First-principles data

* ZrMoP (P-62m): PBEsol, fully quasi-harmonic mean linear thermal expansion at 300 K in the full quasi-harmonic approximation by PBEsol 6.7 10⁻⁶/K
* ReTi2B2 (P4/mbm): PBEsol, fully quasi-harmonic mean linear thermal expansion at 300 K in the full quasi-harmonic approximation by PBEsol 5.5 10⁻⁶/K